DFT results

We ran HSE on Zr4Fe2Pt2SbAs3 (C2) (-4.5% biaxial strain in the (100) plane) and found that its calculated Eg (direct) is 1.917 eV.